DFT results

Task: estimate the DFT (r2SCAN) result for Li2NpPuS4 [P2/m, No. 10].
Answer: net spin moment 1.1 μB per atom